Simulation summary

According to r²SCAN, zinc oxide (ZnO) ((0001) plane strained biaxially by +2%, remaining dimensions unchanged) has a theoretical band gap of 1.2 eV. As measured, unstrained ZnO (wurtzite, P63mc) has a band gap of 3.2 eV.

At the HSE06@PBE level, alpha-LiAlO2 (space group R-3m) (-4.5% uniaxial strain along [0001], other dimensions held) shows a theoretical band gap of 8.5 eV.

At the GW (G0W0@PBE) level, 2H-tin disulfide (space group P-3m1, #164) (-2.25% [1-100] uniaxial strain) (remark: doubtful: the step to a band edge, which was taken from another method's bands, may not hold here) shows a theoretical band gap of 1.9 eV. When unstrained SnS2 (P-3m1) is measured, the band gap is 2.31 eV.

At the HSE06@PBE level, GaBPSb (space group P3m1, #156) (at 1.5 GPa) shows a theoretical band gap of 1.3 eV.

According to PBEsol, NaNCO (space group R3m, #160) has a theoretical band gap of 4.4 eV.

According to TASK, LiNCO (space group R3m, #160) has a theoretical band gap of 7.1 eV.

At the GW (G0W0@PBE) level, c-boron phosphide (-1% [111] uniaxial strain) shows a theoretical band gap of 1.8 eV. Experimentally, unstrained BP (adamantine, F-43m) has a band gap of 2.0 eV (300 K).

At the GW (G0W0@PBE) level, alpha-calcium fluoride (+1.5% [001] uniaxial strain) shows a theoretical band gap of 10.6 eV. Experimentally, unstrained CaF2 (Fm-3m) has a band gap of 12.6 eV.

At the WC level, NiZn3 (space group P4/mmm) (on the lattice of NiCu3) shows a theoretical band gap of 0.0 eV.

At the LAK level, ZrSiC2 (space group P3m1, #156) shows a theoretical band gap of 1.3 eV.

At the revPBE level, Ta2VMoC2 (space group P3m1, #156) shows a theoretical band gap of 0.0 eV.

At the PBE+D3 level, cuprite (cuprous oxide) ((001) plane strained biaxially by +0.5%) shows a theoretical band gap of 0.5 eV. Experiment gives unstrained Cu2O (cuprite, Pn-3m) a band gap of 2.1 eV.

According to PBE, rubidium hexafluoronickelate(IV) (Rb2NiF6) (space group Fm-3m, #225) has a theoretical band gap of 1.8 eV.

At the PBE level, strontiofluorite (strontium fluoride) shows a theoretical band gap of 6.8 eV.

At the LDA level, AlBP2 (space group P-4m2, #115) ((110) plane strained biaxially by -0.75%) shows a theoretical band gap of 0.5 eV.

According to PBE, TaN (space group P-62m) (+4.5% shear strain between [11-20] and [1-100]) has a theoretical band gap of 0.0 eV. Measurements on unstrained TaN (ε, hexagonal, P-62m) find a band gap of 0 eV (a metal, no gap).